an independent-particle absorption spectrum (r2SCAN+rVV10, shifted to HSE06's gap) gives CsK2Cu3As2 [R-3m] a Δn(589 nm) of 0.447, a n at 589 nm of 3.20 and a computed offset of the absorption edge above Eg of 0.11 eV.

r2SCAN+rVV10 predicts that MgSnN2 (magnesium tin nitride) [No. 33] (temperature: 300) has a r2SCAN-BTE phonon thermal conductivity at 300 K, maximised over all directions of 49.02 W/(m K), an average LTC at 300 K excluding isotope scattering, from r2SCAN Boltzmann transport calculations of 49.39 W/(m K), a four-phonon contribution to the total scattering rate of heat-carrying phonons at 300 K (BTE, r2SCAN) of 3 % and a phonon MFP at 50% of cumulative κL at 300 K from the Boltzmann transport equation with r2SCAN of 400.0 nm.

r2SCAN gives Y4SiBi2Br [I4/mmm] an atomic volume of 29.0 Å3/atom.

PBEsol predicts that Tm4RuHg2Tl [No. 123] has an E_form of -0.46 eV atom⁻¹.

Boltzmann equation in r2SCAN+rVV10, with Sr's mass set to 40.1 predicts that ordered Sr0.5Ca0.5As [No. 189] (temperature: 300, grain: 50, mass of: Sr, mass: 40.1) has a κl,avg (300 K, BTE, r2SCAN, mass of one element modified) of 4.79 W/(m K), a lattice thermal conductivity along the most conductive direction at 300 K (BTE, r2SCAN, atomic mass of one element changed) of 4.91 W/(m K), a smallest principal component of the lattice thermal conductivity tensor at 300 K from the Boltzmann transport equation with r²SCAN and a modified mass for one element of 4.55 W/(m K), a κL,max/κL,min at 300 K (r²SCAN, BTE, mass of one element modified) of 1.08, an isotopically pure average lattice thermal conductivity at 300 K (r2SCAN, BTE, one element's mass changed) of 4.81 W/(m K) and an average frequency-normalised phonon broadening at 300 K from Boltzmann transport in r2SCAN with a modified mass for one element of 1.4 %.

r2SCAN predicts that BiAuO2 [No. 11] has an atomic volume of 17.5 Å3/atom.

Boltzmann equation in PET-OMat, on a structure that the potential relaxed and DFT didn't gives K2Ni3Te4 [Fddd] (temperature: 300) a fractional contribution of the wave-like channel to κph at T = 300 K from the BTE using a machine-learning potential (MLP) of 16 %, a fraction of the scattering of heat-carrying phonons arising from four-phonon (4ph) processes at 300 K in a Boltzmann transport calculation with a machine learning interatomic potential (MLIP) of 16 % and a phonon MFP at 50% of cumulative κL at 300 K from the Boltzmann transport equation with an MLIP of 9.9 nm.

r2SCAN gives Ca2LuO2N [No. 139] an E_form of -2.79 eV atom⁻¹.

HSE06 gives Li4ZnN2 [No. 166] a computed band-gap energy of 2.07 eV.

r2SCAN predicts that Ru2AlSi [No. 225] has an atomic volume of 12.6 Å3/atom.

isotropic Eliashberg theory in r2SCAN gives ErNb3C4 [No. 13] a superconducting transition temperature from isotropic Eliashberg theory of 15.2 K.

r2SCAN+rVV10 gives K2GaAlTe4 [No. 132] a density of 4.50 g/cm3, an E_compound − E_competing phases of 0 meV atom⁻¹ and an E_coh of 3.23 eV atom⁻¹.